* TiN(111), with a full layer of NH in the places of the next N, reaction N-H* + N-TiCl3* → (N)2TiCl2* + HCl (later ligand exchange; following N-H* + TiCl4 → N-TiCl3* + HCl; the grafted Ti is bonded to one N and two NH of the surface), 0.93 nm² surface cell: r²SCAN+rVV10 formed Ti-N bond length in the final state (FS) 1.96 angstrom